DFT results

formula  system  theory  remark  O–Ir bond length [Å]  d(O–C_ads) [Å]  d(O–Al_ads) [Å]
Ir(111) surface with a 1/4 ML (2×2) oxygen overlayer in fcc hollow sites  surface O atom (bonded to Ir, and to C and Al of the adsorbate; 0.9 Å above the adsorbate-free surface's top heavy atom) beside reacted AlMe2(OiPr) (split into C4H10AlO (on Ir and O) and CH3 (on O)), surface concentration Γ = 0.98 nm⁻²  r²SCAN+rVV10  other products may be lower  2.14  1.42  1.81